crystal	space group	system	method	full width at half maximum of the defect emission at room temperature [eV]	defect electron-phonon coupling strength (Huang-Rhys S)
Sr2NI	No. 166	Na incorporated on the Sr sublattice	r2SCAN+rVV10	0.37	13.8
KLiTe	No. 129	Sb incorporated on the Te sublattice	r2SCAN+rVV10	0.38	15.2